At the r2SCAN meta-GGA level, Pd6 Se1 Sn2 [P-62m, hexagonal] shows a DOS at E_F of 0.28 per eV per atom.

According to r2SCAN meta-GGA, Sr3Al4Si2 [C2/m] has a DOS at E_F of 0.32 per eV per atom.

According to r2SCAN meta-GGA, CaNi3PtB [P6/mmm] has a DOS at E_F of 0.38 per eV per atom.

At the r2SCAN meta-GGA level, Ir3 Pt1 Sn4 Sr2 [P-4m2, tetragonal] shows a DOS at E_F of 0.67 per eV per atom.

At the r2SCAN meta-GGA level, Fe3 Ni1 V12 [Pmmm, orthorhombic] shows a DOS at E_F of 0.67 per eV per atom.

At the r2SCAN meta-GGA level, C1 Ta1 Ti3 [C2/m, monoclinic] shows a DOS at E_F of 1.02 per eV per atom.

According to r2SCAN meta-GGA, Au3 In4 Rh1 Sr2 [P-4m2, tetragonal] has a DOS at E_F of 0.49 per eV per atom.

At the r2SCAN meta-GGA level, alpha-Ti [P63/mmc] shows a DOS at E_F of 0.81 per eV per atom.

At the r2SCAN meta-GGA level, Sr2Pt6GeP [Pmmn] shows a DOS at E_F of 0.43 per eV per atom.

According to r²SCAN+rVV10, Np1 Po1 [R-3m, rhombohedral] has a DOS at E_F of 0.92 per eV per atom.

At the r2SCAN meta-GGA level, La2GeSi3 [Pmm2] shows a DOS at E_F of 0.60 per eV per atom.

At the r2SCAN meta-GGA level, Sr3Ca12Y [P4/mmm] shows a DOS at E_F of 1.04 per eV per atom.

At the r²SCAN+rVV10 level, Ba1 Rh4 Sb12 [Im-3, cubic] shows a DOS at E_F of 0.46 per eV per atom.

At the r2SCAN meta-GGA level, VFeAu [I4mm] shows a DOS at E_F of 0.50 per eV per atom.

At the r2SCAN meta-GGA level, Sc4Co2RuGa [R-3m] shows a DOS at E_F of 0.36 per eV per atom.

According to r2SCAN meta-GGA, Ti1 V2 W1 [F-43m, cubic] has a DOS at E_F of 0.93 per eV per atom.

According to r2SCAN meta-GGA, Y3Ni2Ag [P4/mmm] has a DOS at E_F of 0.69 per eV per atom.

According to r2SCAN meta-GGA, Fe5 Ti6 Zn1 [Immm, orthorhombic] has a DOS at E_F of 0.62 per eV per atom.

According to r2SCAN meta-GGA, Sn3 V12 Zn1 [Pmmm, orthorhombic] has a DOS at E_F of 0.54 per eV per atom.

According to r2SCAN meta-GGA, Ca5 Fe1 Pb3 [P63/mcm, hexagonal] has a DOS at E_F of 0.46 per eV per atom.

According to r2SCAN meta-GGA, Ni1 Pt2 Sc3 Sn3 [P-62m, hexagonal] has a DOS at E_F of 0.23 per eV per atom.

According to r2SCAN meta-GGA, Pt1 Ta6 V1 [Pm-3, cubic] has a DOS at E_F of 0.82 per eV per atom.

At the r2SCAN meta-GGA level, Ni15 Sn1 Zn4 [P4/mmm, tetragonal] shows a DOS at E_F of 0.65 per eV per atom.

At the r2SCAN meta-GGA level, Ag4 Ga1 Zn4 [I4/mmm, tetragonal] shows a DOS at E_F of 0.23 per eV per atom.